DFT results

At the optB88-vdW on rev-vdW-DF2 geometries level, an ordered monolayer of the phosphonic acid C18H39O3P (R-PO(OH)2 → RPO3* + H2, R = octadecyl) on pristine Cu(111) (3.64 molecules per square nanometre, with 1 in the computational cell) (remark: not checked against measurements; noisy by about 0.05 eV) shows a surface work function prior to functionalisation of 5.10 eV.
According to optB88-vdW on rev-vdW-DF2 geometries, an ordered monolayer of the carboxylic acid C11H5F17O2 (R-COOH → RCOO* + ½ H2, R = 1H,1H,2H,2H-perfluorodecyl) on bare TiN(100) (3.2 molecules per nm², 2 per cell) (remark: not checked against measurements; noisy by about 0.05 eV) has a surface work function prior to functionalisation of 3.19 eV.
According to optB88-vdW on rev-vdW-DF2 geometries, an ordered monolayer of the phosphonic acid C6H6F9O3P (R-PO(OH)2 → RPO3H* + ½ H2, R = 1H,1H,2H,2H-perfluorohexyl) on pristine W(110) (2.83 molecules per square nanometre, with 1 in the computational cell) (remark: not checked against measurements; noisy by about 0.05 eV) has a surface work function prior to functionalisation of 5.08 eV.
At the optB88-vdW on rev-vdW-DF2 geometries level, an ordered monolayer of the amine C12H27N (R-NH2 → RNH2*, R = dodecyl) on pristine Co(0001) (5.44 molecules per square nanometre, with 2 in the computational cell) (remark: not checked against measurements; noisy by about 0.05 eV) shows a surface work function prior to functionalisation of 5.24 eV.
At the optB88-vdW on rev-vdW-DF2 geometries level, an ordered monolayer of the carboxylic acid C12H24O3 (R-COOH → RCOO* + ½ H2, R = 11-hydroxyundecyl) on pristine Mo(110) (3.58 molecules per square nanometre, with 1 in the computational cell) (remark: not checked against measurements; noisy by about 0.05 eV) shows a surface work function prior to functionalisation of 4.85 eV.
According to BEEF-vdW on rev-vdW-DF2 geometries, an ordered monolayer of the thiol C4H10S (R-SH → RS* + ½ H2, R = butyl) on bare Au(111) (4.58 molecules per nm², 1 per cell) (remark: not checked against measurements; without the herringbone reconstruction) has a surface work function prior to functionalisation of 5.34 eV.
At the r2SCAN+rVV10 on rev-vdW-DF2 geometries level, an ordered monolayer of the thiol C8H18S (R-SH → RS* + ½ H2, R = octyl) on pristine Ir(111) (5.24 molecules per square nanometre, with 1 in the computational cell) (remark: not checked against measurements) shows a surface work function prior to functionalisation of 5.64 eV.